First-principles data

According to r2SCAN+rVV10, a Nb<sub>3</sub>Se<sub>4</sub>(10-10)/Cu(100) stack, fit 4 has an ideal work of separation of 1.61 J m⁻², a shortest interfacial contact distance of 2.50 Å and a work function of Nb<sub>3</sub>Se<sub>4</sub> minus that of Cu of -1.05 eV.
According to r2SCAN+rVV10, an ErAuSn(100)/PbS(100) stack has an ideal work of separation of 0.786 J m⁻², a shortest interfacial contact distance of 2.61 Å and an interface dipole potential of 0.483 eV.